First-principles data

K<sub>2</sub>HfPoO<sub>6</sub> (Fm-3m), point defect Ta<sub>Hf</sub>, substituted fraction x = 1/4 by r2SCAN-L → substitution energy 0.69 eV
tetragonal SnO, point defect Pd<sub>Sn</sub>, substituted fraction x = 1/16 by r2SCAN+rVV10 → mean density of states in a window of roughly ±0.4 eV centred on E<sub>F</sub> 0.029 states/eV per atom
Ru<sub>2</sub>RhNi<sub>2</sub>Al<sub>5</sub> intermetallic (P4mm), (110) surface plane, 8.4 Å thick by vdW-DF-C09 (remark: doubtful: it includes the strain energy of another functional's geometry) → surface energy per unit area 2.45 J m-2
Ti<sub>8</sub>Al<sub>4</sub>C<sub>3</sub>N (P2/m), neutral point defect N<sub>i</sub>, calculated in a cell of 32 atoms by DFT-PBEsol → mean density of states in a window of roughly ±0.4 eV centred on E<sub>F</sub> 0.408 states/eV per atom
MgRuIn<sub>2</sub> intermetallic (Cmcm), (010) surface plane, 10.5 Å thick by r2SCAN+rVV10 → vacuum work function 3.21 eV
Tl<sub>2</sub>O<sub>6</sub>BrCl (R3m) by HSE12 → direction-averaged hole mass m<sub>h</sub> (harmonic mean) 1.253 mₑ
SnAu intermetallic (Pm-3m), (110) surface plane, 12.3 Å thick by PBEsol+D3(BJ) → calculated energy band gap 0.00 eV; vs observed: bulk SnAu (B8_1, P63/mmc): band gap 0 eV (a metal, no gap)
Ca<sub>3</sub>Pt<sub>6</sub>PdB<sub>2</sub> (calcium platinum palladium boride) (C2/m), neutral point defect V<sub>Ca</sub> (20-fold site), 36-atom supercell, elemental reference states by DFT-r2SCAN → defect formation energy 2.99 eV
In2S3 (R-3c), As substituting for In, 1 in 12 by N12 → substitution energy 1.43 eV
Y<sub>2</sub>C (yttrium carbide), thin (11-20)-oriented layer, ~7 Å thick, outermost Y replaced by La by DFT-PBEsol → vacuum work function 2.39 eV
Li12Cu3SeBr14 (Cm) by DFT (LDA) → calculated largest E<sub>g</sub> near the Fermi energy 2.303 eV, calculated E<sub>LUMO</sub> − E<sub>HOMO</sub> 0.000 eV
RuRh<sub>3</sub> intermetallic (P6<sub>3</sub>/mmc), (0001) surface plane, 6.5 Å thick by r2SCAN+SOC (remark: doubtful) → mean density of states in a window of roughly ±0.2 eV centred on E<sub>F</sub> 1.872 states/eV per atom